Simulation summary

A substitutional I impurity at the S site (IS) (site 1 of 2) in ordered GeS0.25Se0.75 (Pm, No. 6) (1 in every 4 substituted) was studied in rev-vdW-DF2 (remark: doubtful: it includes the strain energy of another functional's geometry), where its substitution energy E_sub equals 0.89 eV.
Mg substituting for Al in Ga2AlAsSb2 (Cm) (1 in 6) was studied in DFT (r2SCAN) (remark: doubtful), where its substitution energy E_sub equals 0.39 eV.